B2GP-PLYP-D3(BJ)//ωB97X-D3(BJ) predicts that gaseous WSCl3⁻ (triplet, anion of: trichlorosulfidotungsten) (remark: the singlet is spin-contaminated, so the true gap is probably about twice this) has a relative electronic energy of the singlet (triplet = 0) of 0.26 eV.

r²SCAN gives the (H_{i}–H_{i}) defect complex in ZnO (charge 0, C3v symmetry, local vibrational mode: the highest of 3, mainly a stretch of H-H) an isotope shift of the harmonic frequency on replacing both H atoms of the defect with D of -1253.9 cm⁻¹ and a ratio of harmonic wavenumbers before and after replacing both H atoms in the defect with deuterium of 1.414.

r²SCAN predicts that interstitial Rh in a-SiN:H with 20 at.% H (charge +2, mean over cells' lowest sites) (remark: the glass is a bond-switching model; the guest binds to a flaw of the glass in some cells) has a net Bader charge of Rh of 0.33 e and a M_tot of 1 Bohr magnetons.

a collision-limit estimate on CCSD(T)//PBE0-D3(BJ) predicts that the gas-phase reaction RuF3 → RuF2 + F (remark: not checked against measurements; spin-orbit coupling is treated only roughly) has a log10 of an upper bound on the high-pressure rate constant in s⁻¹ at 200 °C of -17.5, a log10 of an upper bound on the high-pressure rate constant in s⁻¹ at 300 °C of -11.7 and a log10 of an upper bound on the high-pressure rate constant in s⁻¹ at 400 °C of -7.7.

optB88-vdW//r2SCAN+rVV10 predicts that the reaction TiBr4 → TiBr3* + Br* on bare Ru(0001) (1.01 nm² cell) (remark: r2SCAN+rVV10 missed its lab check on barriers; a higher saddle may lie on the way; other bonds change too; the adsorbed molecule has a nearly broken bond) has an E_TS − E_IS, with the adsorbed state as initial state (IS) of 0.05 eV.

harmonic transition-state theory on r2SCAN+rVV10//rev-vdW-DF2 predicts that the elementary step cyclo[C(CCHO)CCHCHCH]* + O* -> cyclo[C(CCO)CCHCHCH]* + OH* on the Rh(211) surface (remark: the same calculation in rev-vdW-DF2 missed its lab check on barriers; the slab's lower magnetic state isn't used) has a log10 of the forward reaction rate per site in s⁻¹ at unit coverages and 200 °C of -0.5, a log10 of the forward reaction rate per site in s⁻¹ at unit coverages and 300 °C of 1.9, a log10 of the forward reaction rate per site in s⁻¹ at unit coverages and 400 °C of 3.6 and a log10 of the backward rate constant in site⁻¹ s⁻¹ at 300 °C and unit coverages of -0.8.

ωB97M-V/SMD//B3LYP-D4 gives Si-Si bond breaking by a pair of HF molecules in water for silicon modeled as a Si(SiH3)2(OH)-SiH3 cluster (3 further explicit waters, etchant at 1 mol/L, its parts already together, associative path) (remark: this method missed its lab check) a Gibbs energy of activation at 25 °C taken as the largest increase from the reactants or any preceding minimum of 104.3 kJ/mol and a log10(k_Eyring/s⁻¹) per bond at 25 °C with 1 mol/L pre-associated etchant of -5.5.

r2SCAN+rVV10 gives the reaction In-O + H2O → In-OH + H-O of one molecule with one In-O bond in In2O3 (amorphous) (at one 2.23 Å bond picked as typical, with the attacked In bonded to 6 O, and the leaving O to 4 In at angles of 101°, 103° and 114° to the bond) (remark: a learned potential made the glass; other bonds change too; rough, as the saddle's unstable mode wasn't resolved; includes a lasting rearrangement of the glass) a ZPE(TS) − ZPE(free gas) − ZPE(empty glass) of 0.11 eV.

ωB97M-V//ωB97X-D3(BJ) gives the homogeneous gas-phase addition reaction Rh(acac)(1,5-COD) + Si2H6 → Rh(SiH3)2(acac)(1,5-COD) (acac: acetylacetonate, cod: 1,5-cyclooctadiene) (remark: this method missed its lab check on activation energies) an enthalpy of activation at 298 K (singlet pathway, from separated reactants) of 42.2 kJ/mol.

PBEsol (partly with r2SCAN force constants) + T-matrix and Boltzmann transport predicts that Sb on B's site in cubic BAs (space group F-43m) (charge +1, 1 unpaired electron, no free-carrier scattering) (remark: the same calculation in r2SCAN missed its lab check on dopants that give free carriers; leaves out scattering by the defect's spin or reorientation; rough, as it's largely extrapolated to long waves; from a small supercell, whose images affect the defect strongly) has a phonon heat conductivity for 1 × 10²¹ defects per cubic centimeter at 300 K of 28.3 W/m·K.

transition-state theory on ωB97M-V//PBE0-D3(BJ) gives the gas-phase reaction Ge(OEt)4 + H2S → Ge(OEt)3(SH) + EtOH (remark: not checked against measurements; the barrier from the reactants' complex may be much higher) a log10(k′/s⁻¹), with k′ the pseudo-first-order rate constant at 100 Pa co-reactant and 200 °C of -6.6, a log10(k′/s⁻¹), with k′ the pseudo-first-order rate constant at 100 Pa co-reactant and 300 °C of -5.1 and a log10(k′/s⁻¹), with k′ the pseudo-first-order rate constant at 100 Pa co-reactant and 400 °C of -4.0.

LAK on r2SCAN geometries gives the nearest metal to an H on metal at an O vacancy holding one H (charge -1; with two electrons trapped on metals) in amorphous InGaZnO_x (In/Ga/Zn molar ratio 1/1/2) (remark: such values missed their lab check; a learned potential made the glass; most sites may ionize in a larger cell; some sites include a lasting rearrangement of the glass; most sites are probably less stable than at charge +1) a mean absolute ⁷¹Ga quadrupolar coupling constant C_Q over 5 sites where that atom is Ga of 12.9 MHz, a ⁷¹Ga QCC magnitude (C_Q), min. of 5 sites where the metal is Ga of 3.8 MHz, a maximum magnitude of C_Q(⁷¹Ga) over 5 such Ga sites of 23.0 MHz and a 1σ spread in the absolute ⁷¹Ga quadrupole coupling constant C_Q across 5 sites where the atom is Ga of 6.8 MHz.

PBE0-D3(BJ)//ωB97X-D3(BJ) predicts that gaseous AsMe2(SMe) (name: (methanethiolato)dimethylarsine) (remark: not checked against measurements; the ion is at best metastable) has an adiabatic electron affinity (AEA) of -0.19 eV and a vertical photodetachment energy of the anion of 1.01 eV.

PBEsol ΔSCF on r2SCAN+rVV10 geometries gives a Si atom (bonded to H and 3 C) of intact adsorbed SiHMe3 on clean NiSi(010) (Pnma setting, b the shortest axis) (coverage 0.89 per nm²) (remark: not checked against measurements; the thin slab distorts; the surface is metastable, as it has a lower form) a core-level Si 2p3/2 binding-energy shift (relative to Si bonded to H and 3 C in gaseous SiHMe3, after adding the adsorbate-free surface's work function) of -0.86 eV.

binary-encounter-Bethe (BEB) theory on Hartree-Fock orbitals with an ωB97M-V threshold gives gaseous [MgF2]2 (name: magnesium difluoride dimer) (remark: not checked against measurements; its ionization threshold is unsure) a total electron impact ionisation cross-section at 15 eV of 0.300 Å², a total electron impact ionisation cross-section at 20 eV of 1.43 Å², a total electron impact ionisation cross-section at 30 eV of 3.90 Å², a total electron impact ionisation cross-section at 50 eV of 6.42 Å², a total electron impact ionisation cross-section at 70 eV of 7.47 Å² and a total electron impact ionisation cross-section at 100 eV of 7.91 Å².

ωB97M-V//ωB97X-D3(BJ) predicts that gaseous CoCp (name: (cyclopentadienyl)cobalt) (remark: not checked against measurements; a structure keeps a stray imaginary mode) has an adiabatic electron affinity (AEA) of 0.65 eV and a vertical photodetachment energy of the anion of 0.64 eV.